Q: What does DFT (r2SCAN) give for Li_{i}-S_{O} in baddeleyite-type hafnium dioxide (+1 charge state, on the oxygen site with 3 hafnium neighbors between 2.04 and 2.14 Å) (remark: such values missed their lab check)?
A: The initial-state chemical shift of the oxygen 1s binding energy, referenced to the perfect lattice, for the atom with the higher value of 2 distinct kinds lying 3.1 Å from the centre of the defect is 0.39 eV, the ΔEB(O 1s) w.r.t. perfect bulk (initial-state approx., 1 atom, 3.2 Å from defect center) is 0.17 eV, the O 1s binding energy shift from the defect-free crystal in the initial-state approximation, for one atom 3.9 Å from the defect centre (lower value of 2 site types at this distance) is 0.08 eV, the initial-state chemical shift of the oxygen 1s binding energy, referenced to the perfect lattice, for the atom with the higher value of 2 distinct kinds lying 3.9 Å from the centre of the defect is 0.19 eV and the ΔEB(O 1s) w.r.t. perfect bulk (initial-state approx., 1 atom, 4.0 Å from defect center) is 0.55 eV.